Calculated properties

We ran r2SCAN+rVV10//rev-vdW-DF2 on HCOOH* → HCO* + OH* on CO-precovered Ru(0001) (9.8 CO/nm²) (surface cell area 1.02 nm²) (remark: the same calculation in rev-vdW-DF2 missed its lab check on clean surfaces' barriers; the barrier may be too high, as the path starts above the reactants' lowest state) and found that its activation barrier relative to the adsorbed reactant is 1.06 eV, its E$_a$,rev (from separately adsorbed products) is 1.12 eV and its transition-state destabilization relative to the clean surface, both energies referenced to the gas (positive = less stable) is 0.44 eV. We ran r2SCAN on the I1 stacking fault on (0001) in AlN (space group P6$_3$mc, No. 186) (normal strain of +3% across the plane (positive = tensile), σ$_⊥$ held at the resulting value and its work included) and found that its expansion normal to the fault plane is 0.022 Å and its change in electron potential energy across the fault in the direction of the cation face is -0.208 eV. When the gas-phase reaction IrCp(CO)(thf) → IrCp(CO) + THF (thf: tetrahydrofuran) is calculated with a collision-limit estimate on ωB97M(2)//PBE0-D3(BJ) (remark: not checked against measurements; a ground state's spin is unsure), the log10 of an upper bound on the high-pressure rate constant in s⁻¹ at 200 °C is 5.5, the log10 of an upper bound on the high-pressure rate constant in s⁻¹ at 300 °C is 8.0 and the log10 of an upper bound on the high-pressure rate constant in s⁻¹ at 400 °C is 9.7. We ran r2SCAN on Mg-for-Al substitution at the Σ5 (310)[001] symmetric tilt grain boundary in NiAl of CsCl type (areal solute density 1/0.78 nm⁻²) (remark: not checked against measurements; the host has moments that may be an artifact) and found that its free-surface minus interface segregation energy per solute atom (Rice-Wang, negative = embrittling), with the solute at its as-cleaved surface site is -0.01 eV, its change in work of separation per unit area (solute left in its as-cleaved position) is 0.00 J/m2 and its free surface segregation energy E$_{seg}$ (bulk NiAl substitutional reference, solute not moved from its as-cleaved site, exothermic negative) is -0.40 eV.